DFT results

Crystal  Space group  Case  Method  Remark  Result
reaction Al(C2H5)2(hfac)* → Al(C2H5)2* + hfac* on Al-terminated θ-CuAl2(001)  -  hfac: hexafluoroacetylacetonate  rev-vdW-DF2  this method puts whole depositions too far uphill; the surface itself rearranges  reaction energy (each species adsorbed separately) 0.25 eV
Pt(MeCp)Me3 adsorbed on amorphous InGaZnO4 with 6.9 OH per nm²  -  molecularly adsorbed at 0.86 per nm²  rev-vdW-DF2//r2SCAN+rVV10  not checked against measurements; one small patch, and a learned potential made the glass; the surface is metastable, as it has a lower form  adsorption energy (negative if bound) -0.79 eV
O vacancy near the Al₂O₃/4H-SiC(0001) interface  -  0.8 Å into the amorphous Al2O3 from interface 1, the Si face, (0001), of 4H-SiC against Al2O3, total charge +1, reaction: H in the O vacancy → the vacancy + H on a nearby anion  r2SCAN + harmonic transition-state theory  one path at one site in one model; only H's modes are counted; no tunnelling; not checked against measurements  kinetic isotope effect on the forward rate, hydrogen over deuterium (at 125 °C) 2.0; kinetic isotope effect on the forward rate, hydrogen over deuterium (at 400 °C) 1.7
product complex for the gas-phase ligand-exchange reaction Al(C₂H₅)₃ + Si₂H₆ → AlH(C₂H₅)₂ + CH₃CH₂SiH₂SiH₃  -  singlet state  r2SCAN-D4//ωB97X-D3(BJ)  not checked against measurements  enthalpy at 298 K relative to the separated reactants -32.9 kJ/mol
In-Ga-Zn oxide (amorphous, 1:2:1 metal atomic ratio)  -  O atom (bonded to 1 In and 3 Ga; 2.83 Å from the defect) at an O vacancy holding one H (charge +1; as H on metal; the missing O was bonded to 1 In and 2 Ga; nearest metals Ga at 1.8 Å, In at 1.9 Å, Ga at 2.2 Å, Ga at 3.6 Å and Ga at 3.7 Å)  LAK on r2SCAN geometries  such values missed their lab check; a learned potential made the glass; includes a lasting rearrangement of the glass; the sign means little, as η is near 1  quadrupole coupling C_Q of ¹⁷O 4.05 MHz
Rh  Fm-3m  Mo migration by the vacancy mechanism, on Rh's site, paired with a vacancy of Rh  RPBE on r2SCAN geometries  the same calculation in r2SCAN missed its lab check on differences between solutes; a lower, disordered structure isn't counted  activation energy of diffusion with equilibrium vacancies 3.67 eV; activation energy of diffusion at a fixed vacancy concentration 1.92 eV
gas-phase dissociative electron attachment e⁻ + MoCl3(OtBu) → MoCl2(OtBu) + Cl⁻  -  -  B2GP-PLYP-D3(BJ)//ωB97X-D3(BJ)  not checked against measurements  thermochemical threshold energy at 0 K -0.01 eV
rearranged, otherwise clean β-Ga₂O₃(010) slab with HCl adsorbed at an areal density of 15.3 nm⁻²  -  1.37 nm² supercell  r2SCAN+rVV10  a rebuilt layer, which a real surface needn't reach  mean Bader charge before the modification (lifted surface Ga bonded to 2 Cl of the added atoms) 1.97 e; mean Bader charge after the modification (lifted surface Ga bonded to 2 Cl of the added atoms) 1.83 e; mean length of the intact back bonds to O before the modification (lifted surface Ga bonded to 2 Cl of the added atoms) 1.905 Å; mean length of the intact back bonds to O after the modification (lifted surface Ga bonded to 2 Cl of the added atoms) 1.888 Å
reaction GeH₃-OH + HF + H₃O⁺ (Ge–O cleavage, aq)  -  with 3 extra water molecules treated explicitly, 1 mol L⁻¹ preassembled etchant, via an associative pathway  DLPNO-CCSD(T)/CBS//B3LYP-D4 plus ωB97M-V/SMD solvation  this method missed its lab check; rough, as its top isn't a saddle  Gibbs energy barrier at 25 °C (largest rise from the reactants or any minimum reached first) 15.6 kJ/mol; log10 of the Eyring rate per bond in s⁻¹ (25 °C, 1 mol/L of preassociated etchant) 10.1
β-Si₃N₄  -  arsenic at the nitrogen position, charge -3, spin 1/2, on the N site with 3 Si at a mean 1.74 Å, about C1 symmetry, nucleus: N with 3 Si at 1.70 to 1.82 Å, 4.11 Å from the atom with the most spin  r2SCAN on HSE06 geometries  this charge is never the stable one  quadrupole coupling eQVzz/h of ¹⁴N -2.22 MHz; net spin on the atom (in its Voronoi cell) 0.052 electrons
In-Ga-Zn oxide (amorphous, 1:3:6 metal atomic ratio)  -  O atom (bonded to 1 In and 3 Zn at 1.89 to 2.22 Å), defect-free, melt-quenched sample 3  HSE06 on r2SCAN geometries  such values missed their lab check; a learned potential made the glass  quadrupole coupling C_Q of ¹⁷O 1.90 MHz
c-HfO₂ (100) slab in vacuum (Fm-3m, 8 cation layers)  -  bare slab, symmetry preserved  HSE06 on r2SCAN+rVV10 geometries  not checked against measurements; keeps its phase only while its symmetry is held; the k-mesh can miss a band edge  electron affinity (from the bulk band edge, mean of both faces) 3.55 eV
isolated Se⁰–W⁰ atom pair  -  lowest electronic state found, relative to the separated-atom limit  scalar-relativistic PBE0  not checked against measurements  interaction energy (0.35 Å apart) 8617.2 eV; interaction energy (0.4 Å apart) 5869.4 eV; interaction energy (0.45 Å apart) 4134.1 eV; interaction energy (0.5 Å apart) 2969.7 eV; interaction energy (0.6 Å apart) 1553.6 eV; interaction energy (0.7 Å apart) 859.3 eV
Cl at the coincidence-site interface formed by Cu(111) and 3C-SiC(1̄1̄1̄) with C termination  -  solute coverage 1 atom per 0.72 nm², 13:9 coincidence cell, 13.9° rotation, SiC strained -1.4% and -1.4%  DFT (r2SCAN)  not checked against measurements; an idealized interface, with no sites tried inside the SiC; includes a transfer of charge that parted faces wouldn't have  free-surface segregation energy from a substitutional site in bulk Cu (negative if bound) (solute on the SiC fracture surface) -3.62 eV
wurtzite GaN:Sc with 16.7% cation substitution and Sc columns running along the c axis  -  σ = 0, Ga₄₀Sc₈N₄₈ supercell  r2SCAN+rVV10  not checked against measurements  electromechanical coupling kt² 4.3 %
O vacancy with 2 added F atoms near the amorphous HfO₂/amorphous InGaZn₄O₇ interface  -  a-HfO₂ side of interface 1, d = 0.2 Å  hybrid DFT (HSE06)  one site in one model; not checked against measurements  binding energy (positive if bound) relative to 2 free F atoms (charge 0 before and after) 11.34 eV